Computed values

orthorhombic Ru$_{3}$MoHf$_{2}$Si$_{3}$ (space group Amm2) was studied in PBEsol, where its computed bandgap energy equals 0.0 eV.

Mo3WS8 (space group Imm2) (-0.75% uniaxial strain along [001]) was studied in GFN1-xTB (tight binding), where its computed bandgap energy equals 1.6 eV.